Calculated properties

| Compound | Symmetry | System | Theory | Remark | Result | expt. |
|---|---|---|---|---|---|---|
| hexagonal Laves phase Fe2Nb | - | -4.5% biaxial strain in the (0001) plane | DFT-PBEsol | doubtful | out-of-plane strain ε⊥ for the (0001) orientation 3.965 % | - |
| cubic HgSr | Pm-3m | - | DFT-PBEsol | - | DOS within ~0.2 eV of EF 0.611 states/eV per atom; average vF 6.413 10⁵ m/s | - |
| monoclinic Zn2Mg5O7 | C2/m | +1.5% uniaxial strain along [010] | r2SCAN+D4 | - | orientationally averaged effective hole mass (harmonic average) 2.086 m₀ | - |
| W2Mo2S7Se | Pm | - | GLLB-SC | - | CBM effective mass 0.65 m₀ | - |
| SiC | R3m | - | rev-vdW-DF2 | - | calculated VBM–CBM gap 1.46 eV | SiC (6H, P63mc): band gap = 3.02 eV |
| InAl2SbAs2 | Imm2 | - | DFT-r2SCAN | - | orientationally averaged effective hole mass (harmonic average) 0.178 m₀ | - |
| In2Ga2AlAs5 | R3m | -2% uniaxial strain along [1-100] | PET-MAD-S 1.6 (machine-learned potential) | - | volume 24.8 Å3/atom | - |
| LiBiPb2O6 | R3 | - | vdW-DF-C09 | - | volume 14.2 Å3/atom | - |
| rhombohedral IrFeSr3O6 | R-3c | - | DFT-PBE | doubtful: the gap is so narrow that the bands may be inverted | CBM effective mass 0.52 m₀ | - |
| orthorhombic MgPbF4 | Pmn2_1 | - | DFT-PBE | - | CBM effective mass 1.79 m₀ | - |
| beta-Si3N4 | P63/m | started as P63 | MACE-MPA-0 (machine-learned potential) | - | elastic stiffness coefficient c44 110.6 GPa; energy difference ΔE with respect to the P63/m phase 0.00 meV/atom | C44 = 106 GPa (β, ceramic, single-crystal constants from X-ray elastic constants via Kröner model, pressureless sintered, X-ray diffraction sin²ψ) |
| trigonal Zn2MgO3 | P3m1 | +1.5% biaxial strain in the (0001) plane | DFT-r2SCAN | - | out-of-plane strain ε⊥ for the (0001) orientation -1.748 % | - |
| hexagonal ordered Si0.5Ge0.5 | P6_3/mmc | - | DFT-PBEsol | - | DOS within ~0.2 eV of EF 0.363 states/eV per atom; average vF 11.16 10⁵ m/s; energy difference ΔE with respect to the Cc phase 266.5 meV/atom | - |
| CdPbSeTe | Pmm2 | - | DFT-PBE | - | E_f -0.39 eV/atom | - |
| tetragonal ordered Hf0.5Ti0.5O2 | P-42_1m | +2.4% biaxial strain in the (001) plane | DFT-PBEsol | - | strain energy Es 14.05 meV/atom; direction-averaged in-plane stress σip (positive for tension) 7.899 GPa | - |
| rhombohedral Ge2BiSb3Te8 | R3m | -1.5% biaxial strain in the (0001) plane | rev-vdW-DF2 | - | volume 31.1 Å3/atom | - |
| In2PAs | C2 | - | GFN1-xTB (tight binding) | - | bulk elastic modulus 60 GPa | - |
| Zr3TiO8 | I-42m | +1.5% biaxial strain in the (001) plane, other dimensions held | DFT-PBE | - | ⟨dNN⟩ 2.004 Å; minimum first-shell coordination distance d_min of Ti 1.869 Å; longest center-to-vertex distance in the Ti coordination polyhedron 1.869 Å | - |
| rock-salt MnO | Fm-3m | - | DFT-PBEsol | not the ground state | net magnetization 2.26 μ_B/atom | - |
| Al3BAs4 | P-43m | - | DFT-PBE | doubtful | low-frequency dielectric constant 12.6 | - |
| rhombohedral ordered Ta0.5Nb0.5Si | R-3m | - | DFT (LDA) | - | DOS within ~0.2 eV of EF 0.653 states/eV per atom; average vF 4.904 10⁵ m/s | - |
| monoclinic ordered In0.75Ga0.25N | Pm | +2% uniaxial strain along [010] | GFN1-xTB (tight binding) | - | volume 16.2 Å3/atom | - |
| trigonal Ti3SrBa2O9 | P-3m1 | - | DFT-PBE | - | calculated VBM–CBM gap 1.73 eV | - |
| monoclinic KSbS2 | C2/c | +3.38% shear strain between [001] and [010] | DFT-PBEsol | - | orientationally averaged effective hole mass (harmonic average) 0.829 m₀; strain energy Es 0.657 meV/atom; shearing stress 0.217 GPa | - |
| Sr2GaVO6 | Fm-3m | - | RPBE | doubtful | orientationally averaged effective hole mass (harmonic average) 1.166 m₀ | - |
| rhombohedral Ti2MnCdO6 | R3 | - | DFT (LDA) | doubtful: it includes the strain energy of another functional's geometry | E_f -2.61 eV/atom | - |
| monoclinic FeInCo3O6 | Cm | - | PBE+U | - | largest local magnetic moment (spin contribution) 4.200 μ_B | - |
| cubic Ni3O4 | Fd-3m | - | SevenNet-l3i5 (machine-learned potential) | - | volume 9.8 Å3/atom | - |
| ScZnAlO4 | R3m | +2% biaxial strain in the (0001) plane | rigid-ion Morse (force field) | without LO-TO splitting | highest phonon wavenumber at q = 0 (without LO–TO splitting) 774 cm-1 | - |
| SrAg2 | Fd-3m | - | vdW-DF-cx | - | DOS within ~0.2 eV of EF 0.677 states/eV per atom | - |
| tetragonal Ag5FCl4 | I4/mmm | +3% biaxial strain in the (100) plane | PET-OMAD-S (machine-learned potential) | - | strain energy Es 5.470 meV/atom; direction-averaged in-plane stress σip (positive for tension) 1.405 GPa | - |
| Si6Ge5Sn | Cm | +3% shear strain between [010] and [100] | DFT-PBEsol | doubtful: the gap is so narrow that the bands may be crossed or inverted | calculated direct gap Eg,dir 0.130 eV | - |